First-principles data

compound; symmetry; system; functional; remark; result
Na₂LiTl₂Br₅; C2/m; -; HSEsol; -; mh* (harmonic average over directions) 0.779 m_0
VMoGe₄; C2/m; -; GGA-PBEsol; -; room-temperature resistivity 19.6 μΩ·cm
TiCuAl₆; P4/mmm; -; HISS; -; V/N 15.2 Å³ per atom
Hg₃ZnSe₄; R3m; +2% biaxial strain in the (11-20) plane; SG4; without LO-TO splitting; maximum zone-center phonon frequency (no LO-TO splitting) 205 cm⁻¹
Be₂SeTe; I4̄2d; -; vdW-DF-cx; -; formation energy per atom -0.58 eV per atom
Pd₄AuIn; C2/m; at 6 GPa; r²SCAN; -; "cell length a 8.830 Å; unit cell dimension b 3.897 Å; c lattice constant 5.694 Å; density 13.17 g/cm3; mean nearest-neighbor separation 2.780 Å; smallest first-neighbour distance of indium 2.777 Å"
Hf₂Pb; I4/mcm; -; r²SCAN; -; density of states within about 0.4 eV of the Fermi energy 0.406 states/eV per atom
V₃NbC₂N₂; Pmm2; -; r²SCAN; -; V/N 9.5 Å³ per atom
TaVSi2Sb2; P4mm; -; GGA-PBEsol; without LO-TO splitting; maximum zone-center phonon frequency (no LO-TO splitting) 383 cm⁻¹
LaPdAu₂; R3m; -; SevenNet-l3i5 (machine-learned potential); -; "C44 13.69 GPa; ν_VRH 0.418; longitudinal sound velocity vl (polycrystalline) 2.906 km/s; transverse sound velocity vt of the polycrystalline aggregate 1.089 km/s; Debye temperature derived from elastic moduli 129.8 K"
AgHg₂AlS₄; I4̄2m; -; GGA-PBEsol; without LO-TO splitting; maximum zone-center phonon frequency (no LO-TO splitting) 415 cm⁻¹
ZnSiPSb; Cc; -; GGA-PBEsol; without LO-TO splitting; maximum zone-center phonon frequency (no LO-TO splitting) 458 cm⁻¹
CsHgInCl6; P312; -; r²SCAN+D4; doubtful; mh* (harmonic average over directions) 4.491 m_0
Sc₂InYN₄; P4mm; -; PET-OMAD-S+D3(BJ) (machine-learned potential); -; "C44 118.1 GPa; ν_VRH 0.227; longitudinal sound velocity vl (polycrystalline) 7.769 km/s; transverse sound velocity vt of the polycrystalline aggregate 4.618 km/s; Debye temperature derived from elastic moduli 663.8 K"
CsRbGaInO₄; P2/m; -; mTASK; doubtful; mh* (harmonic average over directions) 1.437 m_0
RbHI₂; I4/mcm; -; LDA; -; V/N 33.5 Å³ per atom
IrPd; P6̄m2; -; TM; -; V/N 14.4 Å³ per atom
wurtzite BeO; -; +2% biaxial strain in the (10-10) plane; PET-MAD-S 1.6 (machine-learned potential); -; "strain energy 8.557 meV per atom; ⟨σ∥⟩ (tension positive) 9.584 GPa"
InLaPt₄; F4̄3m; -; r²SCAN+SOC; -; V/N 19.0 Å³ per atom
WSi₃C₄; Amm2; -4.5% biaxial strain in the (001) plane, other dimensions held; HSE12s; -; "density of states within about 0.2 eV of the Fermi energy 0.133 states/eV per atom; strain energy 82.10 meV per atom; ⟨σ∥⟩ (tension positive) -29.22 GPa"
Ag₂CuPSe₄; I4̄; -; MACE-MPA-0 (machine-learned potential); -; K0 48 GPa
KAuSe; Pnma; -; GGA-PBEsol; -; "mean clamped-ion dielectric constant 4.693; long-wavelength refractive index n∞ averaged over polarisation directions 2.166"
Sc₆SnSiO₂; Fm3̄m; -; LDA; -; formation energy per atom -1.76 eV per atom
Ba₃Hf₂TiP₆; C2/m; -; HSE; -; V/N 23.9 Å³ per atom
NiF₃; Pm3̄m; -; r²SCAN; -; magnetization M 0.25 μB per atom
Pb₃Zn₂S₂Te₃; Cm; -; WC; doubtful: it includes the strain energy of another functional's geometry; formation energy per atom -0.34 eV per atom
Sc2SeS; R-3m; -; SOGGA; -; V/N 18.2 Å³ per atom
Fr2NaGaCl5F; I4mm; -; r²SCAN+D3(BJ)-ATM; -; calculated Eg (direct) 3.662 eV
Cs₂AcLaSeS₃; Pm; -; BLYP; -; formation energy per atom -1.97 eV per atom
PdAlSb; F4̄3m; -; optPBE-vdW; -; formation energy per atom -0.40 eV per atom
V2PdSi2; Immm; -; PET-OMAD-S (machine-learned potential); -; V/N 13.5 Å³ per atom
La₃LuS₄; Cmmm; -; HSE; -; density of states within about 0.2 eV of the Fermi energy 0.413 states/eV per atom